Relaxed structures from a DFT study of these cases:
- a Si dangling bond (backed by two Si and one Ge, a centre of the Pb family) with added F near the interface of SiO2 on Si0.5Ge0.5(001) strained to Si
- a Si dangling bond (backed by two Si and one Ge, a centre of the Pb family) near the interface of SiO2 on Si0.5Ge0.5(001) strained to Si

They can include metastable forms and reference structures, such as a clean host or a free molecule. Learned potentials proposed many of the starting structures, and made any amorphous part.

A periodic cell (FGe44H5O69Si89), relaxed in r2SCAN:
208
Lattice="10.8886 0 0 0 10.8886 0 0.5626 0.159 30.5215" pbc="T T T"
O 2.868 8.157 0.13
O 8.381 2.668 0.249
Si 4.405 4.139 0.633
Si 1.695 7.085 0.583
Si 3.938 9.32 0.621
Si 1.321 1.242 0.702
Si 9.146 9.1 0.743
Si 7.29 1.541 0.763
Si 9.449 3.784 0.836
Si 7.507 7.349 0.751
Si 2.805 5.393 1.859
Ge 5.628 8.231 1.931
Ge 5.731 2.798 2.05
Si 8.317 5.498 1.988
Ge 0.148 8.233 1.96
Si 2.819 10.88 1.993
Si 8.291 10.821 2.112
Ge 0.113 2.639 2.167
Ge 4.226 1.386 3.349
Ge 4.216 6.764 3.292
Si 1.541 4.085 3.387
Ge 9.721 6.792 3.418
Si 1.504 9.557 3.42
Si 7.031 4.162 3.467
Si 6.887 9.553 3.473
Ge 9.633 1.267 3.551
Si 2.891 8.177 4.728
Si 2.899 2.767 4.774
Si 8.335 2.769 4.846
Ge 0.181 5.4 4.84
Ge 5.568 5.439 4.821
Si 8.318 8.195 4.781
Ge 0.167 10.818 4.917
Ge 5.542 10.9 4.857
Ge 1.564 1.393 6.218
Ge 6.974 1.397 6.23
Si 4.206 4.084 6.218
Si 9.675 4.075 6.248
Ge 1.583 6.819 6.196
Ge 6.988 6.828 6.211
Si 4.17 9.511 6.205
Si 9.635 9.488 6.247
Ge 5.596 2.777 7.638
Si 2.882 5.422 7.619
Si 8.315 5.418 7.612
Ge 0.165 8.172 7.621
Ge 5.598 8.22 7.621
Si 2.855 10.855 7.61
Si 8.32 10.874 7.609
Ge 0.176 2.761 7.656
Ge 4.201 1.353 8.996
Ge 9.649 1.361 9.039
Si 1.56 4.103 9.049
Si 6.993 4.1 9.04
Ge 4.218 6.804 9.029
Ge 9.671 6.777 9.022
Si 1.523 9.532 9.026
Si 7.001 9.55 9.017
Si 2.894 2.74 10.416
Si 8.323 2.767 10.447
Ge 5.614 5.426 10.45
Si 2.874 8.205 10.415
Si 8.334 8.183 10.393
Ge 11.028 10.848 10.446
Ge 5.625 10.903 10.395
Ge 11.055 5.416 10.462
Ge 1.566 1.349 11.82
Si 4.223 4.068 11.824
Ge 7.032 6.813 11.843
Si 4.261 9.545 11.756
Si 9.617 9.511 11.826
Ge 6.952 1.409 11.86
Si 9.671 4.081 11.862
Ge 1.547 6.838 11.862
Ge 11.062 2.722 13.229
Si 2.911 5.407 13.208
Ge 5.62 8.236 13.183
Si 8.239 10.822 13.201
Si 2.978 10.869 13.168
Ge 5.58 2.807 13.324
Si 8.352 5.43 13.282
Ge 11.003 8.224 13.265
Ge 9.58 1.319 14.534
Si 1.737 9.419 14.504
Si 1.564 4.088 14.593
Ge 4.343 6.76 14.57
Ge 4.181 1.381 14.72
Si 7.005 4.146 14.725
Ge 9.638 6.832 14.734
Si 6.909 9.546 14.681
O 1.213 10.412 15.691
Si 2.905 8.027 15.926
Si 8.31 2.689 15.997
Ge 11.085 5.388 16.027
Si 2.923 2.884 16.104
Ge 5.762 5.611 16.144
Si 8.237 8.224 16.099
Si 10.75 0.238 16.242
Ge 5.552 10.883 16.159
Si 9.984 3.716 17.264
Si 4.111 4.49 17.34
Si 1.771 6.537 17.349
Si 3.965 9.526 17.343
Si 7.209 1.173 17.437
O 2.087 2.229 17.377
Si 9.313 9.774 17.439
Si 0.504 1.913 17.648
Ge 6.888 7.143 17.756
O 2.939 5.514 17.895
O 8.22 10.886 17.983
F 2.872 10.463 18.073
O 4.891 3.915 18.648
H 9.541 4.182 18.583
O 1.038 7.217 18.637
O 6.717 2.015 18.744
O 9.915 8.971 18.74
Si 5.316 8.532 18.921
O 11.139 1.308 19.128
Si 6.22 3.403 19.408
O 7.432 4.489 19.44
Si 10.594 7.665 19.434
O 9.543 6.417 19.476
Si 7.958 6.027 19.659
O 5.902 9.822 19.771
O 4.74 7.491 20.062
Si 10.858 1.241 20.698
O 5.759 3.119 20.913
O 11.055 8.114 20.919
O 9.263 1.136 21.029
O 7.71 6.338 21.247
O 4.629 0.77 21.331
O 0.569 2.586 21.33
Si 5.603 10.377 21.272
O 0.658 10.767 21.264
O 3.185 2.912 21.584
Si 4.531 7.637 21.669
Si 4.663 2.323 21.786
Si 10.919 9.408 21.885
O 7.002 10.828 21.919
O 1.548 4.937 21.971
O 3.008 7.226 22.01
O 4.875 9.17 22.081
O 9.332 9.652 22.146
Si 8.564 0.19 22.151
Si 1.726 3.318 22.166
O 5.498 6.654 22.504
Si 7 6.1 22.691
Si 2.312 6.044 22.865
O 6.989 4.535 23.132
O 5.191 2.517 23.308
O 0.784 9.128 23.278
O 8.752 0.901 23.583
O 3.474 5.221 23.638
O 1.505 2.828 23.686
O 7.697 6.95 23.882
O 1.35 6.675 23.992
Si 6.214 3.49 24.111
H 2.001 3.239 24.403
Si 0.66 8.053 24.473
O 10.012 7.739 24.767
O 7.229 2.553 24.946
Si 8.104 1.193 25.023
O 5.37 4.37 25.18
Si 3.941 5.11 25.17
Si 8.578 7.206 25.215
O 7.188 10.802 25.455
O 2.782 4.19 25.844
O 4.052 6.571 25.835
O 1.345 8.632 25.799
O 9.335 1.435 26.043
O 8.727 5.8 26.024
O 7.949 8.349 26.185
O 5.433 8.836 26.224
Si 6.885 9.545 26.438
H 2.84 10.597 26.362
O 0.782 2.68 26.692
Si 4.546 7.663 26.926
Si 2.149 9.441 26.943
Si 2.062 3.554 27.142
Si 10.173 2.234 27.162
O 9.376 3.611 27.504
Si 8.989 5.189 27.5
O 3.248 8.396 27.562
O 3.15 2.607 27.866
O 5.31 4.165 27.927
O 6.936 10.155 27.945
O 5.422 6.846 28.028
O 1.66 4.777 28.107
O 1.11 9.968 28.069
O 5.428 1.462 28.244
O 10.212 6.037 28.18
O 7.625 5.366 28.346
O 10.359 1.191 28.395
Si 4.607 2.824 28.528
Si 6.039 5.46 28.603
Si 6.182 0.234 29
Si 0.603 5.541 29.055
Si 11.03 10.768 29.086
O 9.92 9.742 29.686
O 1.413 6.739 29.779
H 7.771 7.281 29.841
O 5.1 10.229 29.814
O 7.265 0.912 29.981
O 4.465 3.118 30.117
O 10.921 4.479 30.119
H 2.448 2.291 30.211
O 5.767 5.391 30.208
O 0.953 0.328 30.406

A periodic cell (FGe44H5O69Si89, charge -1, net moment 1 μB), relaxed in r2SCAN:
208
Lattice="10.8886 0 0 0 10.8886 0 0.5626 0.159 30.5215" pbc="T T T"
O 2.872 8.16 0.116
O 8.388 2.668 0.237
Si 4.405 4.146 0.632
Si 1.701 7.089 0.587
Si 3.941 9.32 0.625
Si 1.33 1.244 0.708
Si 9.142 9.105 0.742
Si 7.292 1.546 0.761
Si 9.452 3.781 0.842
Si 7.507 7.355 0.76
Si 2.804 5.394 1.861
Ge 5.625 8.233 1.939
Ge 5.729 2.802 2.046
Si 8.318 5.494 1.988
Ge 0.144 8.236 1.956
Si 2.818 10.876 1.998
Si 8.283 10.819 2.11
Ge 0.108 2.629 2.174
Ge 4.208 6.766 3.302
Ge 4.223 1.39 3.356
Si 1.541 4.081 3.387
Ge 9.717 6.794 3.422
Si 1.497 9.553 3.425
Si 7.032 4.162 3.468
Si 6.886 9.554 3.478
Ge 9.618 1.264 3.559
Si 2.88 8.178 4.733
Si 2.893 2.769 4.779
Si 8.324 2.771 4.849
Ge 0.177 5.392 4.843
Ge 5.564 5.433 4.824
Si 8.311 8.197 4.781
Ge 0.151 10.806 4.923
Ge 5.538 10.895 4.865
Ge 1.558 1.384 6.217
Ge 6.972 1.395 6.241
Si 4.198 4.084 6.229
Ge 1.578 6.814 6.206
Ge 6.987 6.826 6.215
Si 4.158 9.507 6.211
Si 9.669 4.065 6.254
Si 9.613 9.482 6.264
Ge 5.589 2.776 7.645
Si 2.874 5.417 7.629
Si 8.305 5.404 7.606
Ge 0.155 8.172 7.627
Ge 5.583 8.216 7.621
Si 2.843 10.848 7.614
Si 8.293 10.861 7.629
Ge 0.166 2.746 7.656
Ge 4.182 1.357 9.002
Si 1.557 4.082 9.045
Si 6.994 4.094 9.046
Ge 4.206 6.808 9.048
Ge 9.65 6.768 9.018
Si 1.519 9.527 9.035
Si 6.957 9.548 9.041
Ge 9.635 1.349 9.053
Si 2.894 2.748 10.434
Ge 11.04 5.383 10.439
Si 2.861 8.213 10.436
Si 8.307 8.174 10.379
Ge 5.556 10.887 10.428
Si 8.311 2.759 10.456
Ge 5.61 5.413 10.456
Ge 11.03 10.839 10.461
Ge 1.57 1.355 11.839
Ge 1.553 6.78 11.83
Si 9.602 9.479 11.805
Si 4.172 9.574 11.84
Ge 6.92 1.402 11.855
Si 4.228 4.069 11.856
Si 9.669 4.067 11.868
Ge 7.016 6.813 11.851
Ge 11.078 2.731 13.245
Si 2.916 5.409 13.237
Ge 10.971 8.122 13.193
Ge 5.595 8.251 13.18
Si 8.223 10.803 13.151
Si 8.347 5.414 13.268
Si 2.872 10.887 13.308
Ge 5.568 2.792 13.361
Ge 9.604 1.248 14.478
Si 1.466 9.45 14.544
Si 1.601 4.076 14.637
Ge 4.28 6.851 14.607
Si 7.029 4.147 14.727
Ge 9.651 6.781 14.74
Si 6.923 9.54 14.656
Ge 4.172 1.395 14.818
Si 10.936 10.728 15.839
Si 8.385 2.66 15.948
Si 2.808 8.169 15.95
Ge 11.137 5.388 16.073
Ge 5.826 5.707 16.102
Si 8.284 8.244 16.061
Si 3.027 3 16.207
Ge 5.628 10.884 16.169
O 1.066 0.922 16.528
Si 10.084 3.616 17.23
Si 4.242 4.604 17.343
Si 4.011 9.573 17.35
Si 7.329 1.167 17.404
Si 1.84 6.578 17.376
Si 9.452 9.759 17.356
Si 0.809 2.009 17.698
O 2.299 2.668 17.699
Ge 6.968 7.175 17.748
O 3.083 5.641 17.904
O 8.423 10.93 17.913
F 3.026 10.573 18.156
O 5.026 3.978 18.631
H 9.65 4.012 18.581
O 6.824 2.01 18.715
O 1.126 7.205 18.703
O 10.006 8.962 18.689
Si 5.371 8.531 18.889
O 11.22 1.203 19.021
Si 6.337 3.405 19.373
O 7.56 4.479 19.426
Si 10.655 7.67 19.431
O 9.613 6.415 19.47
Si 8.028 6.033 19.641
O 5.949 9.84 19.729
O 4.807 7.505 20.054
Si 10.945 1.235 20.605
O 5.872 3.106 20.879
O 11.068 8.136 20.927
O 9.355 1.179 20.981
O 0.693 2.605 21.151
O 7.756 6.34 21.233
Si 5.659 10.406 21.222
O 0.724 10.78 21.238
O 4.669 0.788 21.294
O 3.281 2.975 21.511
Si 4.739 2.345 21.733
Si 4.595 7.665 21.655
O 7.061 10.893 21.837
O 1.609 4.971 21.889
Si 10.958 9.44 21.875
Si 1.8 3.35 22.05
O 3.065 7.27 21.999
Si 8.618 0.256 22.102
O 4.957 9.198 22.058
O 9.377 9.715 22.133
O 5.545 6.676 22.501
Si 7.048 6.115 22.677
Si 2.348 6.073 22.816
O 7.025 4.553 23.132
O 5.234 2.534 23.268
O 0.809 9.165 23.277
O 8.76 0.973 23.537
O 1.531 2.831 23.555
O 3.487 5.24 23.61
O 1.354 6.69 23.924
O 7.751 6.965 23.865
Si 6.234 3.507 24.096
H 1.988 3.237 24.299
Si 0.693 8.066 24.451
O 10.049 7.758 24.775
O 7.233 2.567 24.948
Si 8.12 1.213 24.993
Si 3.943 5.123 25.147
O 5.37 4.377 25.155
Si 8.611 7.221 25.211
O 7.219 10.805 25.414
O 2.777 4.207 25.812
O 4.06 6.583 25.814
O 1.406 8.618 25.772
O 9.354 1.443 26.009
O 8.751 5.815 26.019
O 7.973 8.366 26.173
O 5.458 8.839 26.194
Si 6.903 9.561 26.417
H 2.85 10.608 26.361
O 0.794 2.684 26.654
Si 4.57 7.67 26.906
Si 2.171 9.442 26.935
Si 10.189 2.236 27.139
Si 2.067 3.566 27.116
O 9.393 3.613 27.479
Si 9.003 5.192 27.496
O 3.281 8.409 27.553
O 3.158 2.621 27.837
O 5.319 4.167 27.909
O 6.937 10.18 27.917
O 5.447 6.845 27.999
O 1.107 9.952 28.043
O 1.654 4.779 28.086
O 5.418 1.462 28.237
O 10.22 6.038 28.182
O 7.634 5.357 28.332
O 10.376 1.186 28.362
Si 4.609 2.832 28.519
Si 6.049 5.459 28.594
Si 6.184 0.24 28.997
Si 0.61 5.538 29.059
Si 11.043 10.766 29.072
O 9.93 9.753 29.68
O 1.429 6.734 29.773
O 5.115 10.223 29.81
H 7.762 7.284 29.851
O 7.27 0.928 29.964
O 4.464 3.134 30.101
O 10.927 4.473 30.116
H 2.462 2.31 30.234
O 5.765 5.396 30.192
O 0.986 0.339 30.368

A periodic cell (FGe44H5O69Si89, charge -2), relaxed in r2SCAN:
208
Lattice="10.8886 0 0 0 10.8886 0 0.5626 0.159 30.5215" pbc="T T T"
O 2.873 8.163 0.105
O 8.392 2.668 0.232
Si 4.405 4.146 0.645
Si 1.704 7.095 0.595
Si 3.938 9.32 0.632
Si 1.336 1.252 0.721
Si 9.138 9.109 0.749
Si 7.295 1.552 0.769
Si 7.508 7.361 0.771
Si 9.451 3.78 0.853
Si 2.8 5.394 1.863
Ge 5.623 8.238 1.944
Si 8.317 5.493 1.988
Ge 0.142 8.243 1.958
Si 2.818 10.875 2.002
Ge 5.732 2.805 2.054
Si 8.281 10.818 2.113
Ge 0.105 2.626 2.183
Ge 4.204 6.767 3.307
Ge 4.222 1.391 3.361
Si 1.542 4.079 3.389
Ge 9.715 6.796 3.424
Si 1.499 9.553 3.429
Si 7.038 4.164 3.473
Si 6.888 9.554 3.482
Ge 9.611 1.263 3.569
Si 2.878 8.178 4.735
Si 2.892 2.772 4.78
Ge 0.175 5.387 4.843
Ge 5.567 5.43 4.827
Si 8.31 8.2 4.777
Si 8.321 2.776 4.854
Ge 0.151 10.802 4.926
Ge 5.538 10.89 4.868
Ge 1.561 1.382 6.22
Ge 6.975 1.392 6.245
Si 4.198 4.081 6.229
Ge 1.581 6.809 6.207
Ge 6.994 6.825 6.218
Si 4.156 9.501 6.214
Si 9.669 4.061 6.259
Si 9.611 9.478 6.265
Ge 5.588 2.775 7.643
Si 2.872 5.409 7.626
Si 8.303 5.397 7.603
Ge 0.154 8.17 7.624
Ge 5.583 8.214 7.619
Si 2.843 10.84 7.613
Si 8.29 10.853 7.625
Ge 0.166 2.744 7.656
Ge 4.181 1.351 9.002
Si 1.561 4.076 9.046
Si 6.998 4.088 9.044
Ge 4.202 6.803 9.047
Ge 9.646 6.765 9.016
Si 1.522 9.521 9.034
Si 6.961 9.543 9.04
Ge 9.631 1.344 9.052
Si 2.895 2.744 10.433
Ge 11.042 5.378 10.436
Si 2.861 8.211 10.433
Si 8.307 8.173 10.377
Ge 5.558 10.876 10.424
Si 8.311 2.756 10.453
Ge 5.612 5.406 10.451
Ge 11.03 10.829 10.458
Ge 1.575 1.345 11.834
Ge 1.559 6.771 11.828
Ge 7.02 6.806 11.847
Si 9.604 9.471 11.805
Si 4.169 9.568 11.834
Ge 6.925 1.393 11.853
Si 4.231 4.062 11.852
Si 9.669 4.062 11.863
Si 8.226 10.793 13.149
Ge 11.083 2.73 13.234
Si 2.919 5.398 13.229
Ge 10.976 8.118 13.189
Ge 5.596 8.249 13.174
Si 8.347 5.406 13.261
Si 2.873 10.877 13.303
Ge 5.571 2.788 13.358
Ge 9.611 1.242 14.472
Si 1.471 9.444 14.543
Si 1.607 4.07 14.632
Ge 4.279 6.846 14.602
Si 7.034 4.142 14.725
Ge 9.651 6.774 14.734
Si 6.926 9.535 14.655
Ge 4.17 1.391 14.815
Si 10.936 10.717 15.833
Si 8.39 2.654 15.941
Si 2.812 8.167 15.948
Ge 11.144 5.386 16.065
Ge 5.831 5.703 16.095
Si 8.287 8.24 16.054
Si 3.031 2.999 16.201
Ge 5.632 10.883 16.164
O 1.067 0.904 16.538
Si 10.09 3.612 17.219
Si 4.245 4.604 17.336
Si 4.016 9.571 17.343
Si 9.451 9.753 17.348
Si 7.337 1.161 17.398
Si 1.847 6.573 17.37
Si 0.813 2.006 17.69
O 2.303 2.66 17.696
Ge 6.973 7.168 17.741
O 3.089 5.639 17.913
O 8.427 10.925 17.921
F 3.039 10.561 18.176
O 5.03 3.977 18.629
H 9.659 4.003 18.574
O 6.832 2.006 18.713
O 1.129 7.199 18.702
O 10.006 8.958 18.688
Si 5.378 8.525 18.878
O 11.229 1.212 19.028
Si 6.342 3.401 19.364
O 7.565 4.474 19.435
Si 10.657 7.665 19.422
O 9.618 6.409 19.475
Si 8.029 6.031 19.635
O 5.954 9.833 19.731
O 4.81 7.505 20.053
Si 10.946 1.236 20.605
O 5.874 3.1 20.873
O 11.072 8.132 20.923
O 9.355 1.179 20.982
O 0.69 2.601 21.171
O 7.761 6.34 21.234
Si 5.66 10.402 21.218
O 0.721 10.779 21.239
O 4.668 0.784 21.295
O 3.283 2.973 21.509
Si 4.742 2.343 21.727
Si 4.599 7.664 21.65
O 7.059 10.894 21.84
O 1.613 4.968 21.896
Si 10.956 9.435 21.867
O 3.07 7.269 22.002
Si 8.617 0.253 22.099
Si 1.805 3.347 22.056
O 4.96 9.197 22.06
O 9.374 9.71 22.126
O 5.548 6.675 22.502
Si 7.051 6.115 22.674
Si 2.352 6.073 22.818
O 7.027 4.553 23.131
O 5.234 2.534 23.264
O 0.804 9.163 23.273
O 8.763 0.965 23.537
O 1.549 2.832 23.565
O 3.489 5.241 23.615
O 1.355 6.691 23.924
O 7.752 6.963 23.867
Si 6.235 3.505 24.092
H 2.001 3.245 24.308
Si 0.692 8.067 24.45
O 10.05 7.757 24.777
O 7.235 2.564 24.941
Si 8.124 1.211 24.992
O 5.372 4.373 25.154
Si 3.947 5.123 25.152
Si 8.611 7.221 25.215
O 7.223 10.805 25.418
O 2.779 4.211 25.818
O 4.068 6.585 25.814
O 1.409 8.622 25.767
O 9.361 1.45 26.002
O 8.752 5.817 26.023
O 7.975 8.369 26.173
O 5.461 8.841 26.199
Si 6.906 9.564 26.425
H 2.855 10.606 26.36
O 0.797 2.69 26.656
Si 4.574 7.67 26.912
Si 2.171 9.443 26.936
Si 10.192 2.238 27.14
Si 2.069 3.57 27.125
O 9.392 3.614 27.475
Si 9.005 5.194 27.502
O 3.28 8.407 27.549
O 3.161 2.625 27.84
O 5.32 4.169 27.909
O 6.939 10.185 27.922
O 5.45 6.845 28
O 1.106 9.956 28.036
O 1.653 4.784 28.09
O 5.417 1.461 28.234
O 10.224 6.039 28.183
O 7.634 5.357 28.332
O 10.375 1.184 28.355
Si 4.613 2.833 28.525
Si 6.049 5.458 28.603
Si 6.184 0.244 29.007
Si 0.611 5.542 29.072
Si 11.047 10.77 29.076
O 9.938 9.758 29.683
O 1.43 6.739 29.775
O 5.115 10.225 29.813
H 7.755 7.288 29.862
O 7.269 0.942 29.964
O 4.474 3.133 30.104
O 10.924 4.474 30.119
O 5.763 5.396 30.196
H 2.47 2.327 30.256
O 1.002 0.356 30.354

A periodic cell (FGe44H5O69Si89, charge -1, net moment 1 μB), relaxed in r2SCAN:
208
Lattice="10.8886 0 0 0 10.8886 0 0.5626 0.159 30.5215" pbc="T T T"
O 2.866 8.16 0.124
O 8.38 2.669 0.242
Si 4.404 4.143 0.629
Si 1.693 7.085 0.58
Si 3.937 9.321 0.62
Si 1.322 1.246 0.703
Si 9.145 9.106 0.74
Si 7.287 1.543 0.76
Si 9.447 3.787 0.831
Si 7.505 7.354 0.752
Si 2.804 5.395 1.859
Ge 5.625 8.233 1.936
Ge 5.727 2.8 2.047
Si 8.316 5.5 1.988
Ge 0.144 8.233 1.957
Si 2.815 10.881 1.996
Si 8.288 10.824 2.112
Ge 0.109 2.64 2.167
Ge 4.21 6.766 3.299
Ge 4.222 1.39 3.355
Si 1.538 4.088 3.389
Ge 9.717 6.796 3.422
Si 1.495 9.557 3.424
Si 7.026 4.165 3.468
Si 6.885 9.558 3.477
Ge 9.629 1.27 3.555
Si 2.883 8.18 4.735
Si 2.894 2.771 4.783
Si 8.327 2.771 4.849
Ge 0.179 5.404 4.845
Ge 5.563 5.441 4.829
Si 8.313 8.199 4.79
Ge 0.157 10.816 4.928
Ge 5.541 10.904 4.865
Ge 1.564 1.388 6.226
Ge 6.97 1.403 6.244
Si 4.2 4.09 6.232
Si 9.67 4.075 6.249
Ge 1.576 6.825 6.21
Ge 6.984 6.832 6.221
Si 4.166 9.513 6.21
Si 9.619 9.493 6.269
Si 2.877 5.431 7.637
Si 8.313 5.417 7.617
Ge 0.158 8.18 7.639
Ge 5.587 8.223 7.63
Si 2.863 10.859 7.626
Si 8.298 10.876 7.641
Ge 0.165 2.753 7.654
Ge 5.592 2.783 7.654
Ge 4.208 1.357 9.023
Si 1.55 4.088 9.044
Ge 9.661 6.776 9.031
Si 1.525 9.542 9.04
Ge 9.643 1.364 9.059
Si 6.993 4.106 9.055
Ge 4.214 6.817 9.053
Si 6.959 9.559 9.053
Si 2.889 2.746 10.426
Si 2.867 8.22 10.445
Si 8.312 8.185 10.394
Si 8.315 2.769 10.47
Ge 5.615 5.431 10.467
Ge 11.043 5.389 10.454
Ge 5.592 10.908 10.475
Ge 11.041 10.863 10.465
Si 4.227 4.063 11.833
Ge 1.559 6.786 11.837
Si 9.621 9.501 11.803
Ge 1.565 1.377 11.858
Ge 6.978 1.406 11.914
Si 9.661 4.082 11.886
Ge 7.02 6.828 11.867
Si 4.18 9.583 11.853
Si 2.922 5.396 13.228
Ge 10.962 8.123 13.182
Ge 5.608 8.27 13.196
Si 8.342 10.844 13.23
Ge 5.567 2.805 13.347
Ge 11.076 2.757 13.269
Si 8.34 5.431 13.299
Si 2.861 10.89 13.319
Si 1.443 9.444 14.543
Ge 9.714 1.305 14.638
Ge 4.283 6.84 14.58
Si 6.947 9.579 14.649
Si 1.559 4.126 14.654
Si 7.011 4.138 14.739
Ge 4.169 1.414 14.797
Ge 9.657 6.804 14.758
Si 2.809 8.139 15.92
Si 8.41 2.74 16.01
Si 11.044 10.719 15.995
Ge 11.056 5.357 16.123
Ge 5.808 5.711 16.101
Si 8.262 8.254 16.066
Si 2.98 3.006 16.169
Ge 5.628 10.915 16.157
O 1.443 0.319 16.915
Si 10.254 3.423 17.205
Si 4.213 4.597 17.324
Si 4.048 9.529 17.258
Si 7.332 1.195 17.4
Si 1.809 6.564 17.352
Si 9.425 9.762 17.373
O 2.344 2.575 17.664
Ge 6.961 7.166 17.756
O 3.042 5.614 17.893
O 8.388 10.926 17.913
Si 1.637 1.24 18.209
H 9.818 3.885 18.556
O 5.014 3.974 18.605
O 6.785 1.987 18.727
O 1.123 7.238 18.677
O 9.974 8.962 18.709
Si 5.344 8.55 18.864
O 11.159 1.265 19.078
F 2.696 0.583 19.195
Si 6.314 3.396 19.363
O 7.557 4.446 19.421
Si 10.649 7.663 19.421
O 9.628 6.394 19.458
Si 8.047 5.994 19.616
O 5.939 9.83 19.737
O 4.739 7.52 20.008
Si 10.874 1.233 20.668
O 5.819 3.118 20.868
O 11.063 8.121 20.924
O 9.283 1.144 21
O 7.771 6.318 21.212
Si 5.625 10.383 21.228
O 4.661 0.78 21.321
O 0.616 2.582 21.263
O 0.665 10.774 21.281
O 3.231 2.941 21.519
Si 4.556 7.647 21.612
Si 4.707 2.341 21.732
O 1.575 4.939 21.942
Si 10.926 9.41 21.885
O 7.019 10.836 21.892
O 3.037 7.234 21.985
O 4.902 9.175 22.045
Si 8.576 0.202 22.124
Si 1.768 3.32 22.105
O 9.341 9.663 22.145
O 5.531 6.656 22.434
Si 7.033 6.105 22.638
Si 2.338 6.051 22.831
O 7.014 4.548 23.114
O 5.205 2.548 23.267
O 0.784 9.135 23.286
O 8.758 0.921 23.556
O 1.554 2.808 23.622
O 3.495 5.232 23.617
O 7.709 6.957 23.849
O 1.37 6.675 23.961
Si 6.226 3.506 24.081
H 2.039 3.224 24.341
Si 0.672 8.041 24.46
O 10.027 7.713 24.763
O 7.23 2.561 24.925
Si 8.108 1.204 24.995
Si 3.953 5.117 25.149
O 5.383 4.378 25.162
Si 8.578 7.205 25.189
O 7.195 10.812 25.436
O 2.792 4.197 25.824
O 4.06 6.575 25.824
O 1.354 8.606 25.796
O 9.339 1.443 26.019
O 8.71 5.804 26.013
O 7.956 8.359 26.155
O 5.441 8.841 26.211
H 2.83 10.589 26.345
Si 6.892 9.554 26.418
O 0.788 2.686 26.666
Si 4.557 7.666 26.913
Si 2.15 9.431 26.933
Si 10.179 2.237 27.14
Si 2.067 3.562 27.12
O 9.382 3.614 27.484
Si 8.988 5.192 27.486
O 3.26 8.398 27.554
O 3.152 2.615 27.851
O 5.315 4.165 27.916
O 6.938 10.163 27.928
O 5.433 6.847 28.014
O 1.657 4.78 28.089
O 1.109 9.959 28.058
O 5.422 1.46 28.239
O 10.214 6.038 28.163
O 7.63 5.361 28.343
O 10.368 1.19 28.369
Si 4.607 2.828 28.52
Si 6.043 5.46 28.596
Si 6.183 0.234 28.993
Si 0.602 5.542 29.044
Si 11.034 10.77 29.074
O 9.922 9.752 29.681
O 1.415 6.736 29.77
H 7.766 7.287 29.841
O 5.107 10.224 29.808
O 7.267 0.916 29.971
O 4.463 3.126 30.106
O 10.915 4.479 30.105
H 2.454 2.3 30.219
O 5.764 5.394 30.197
O 0.965 0.338 30.384
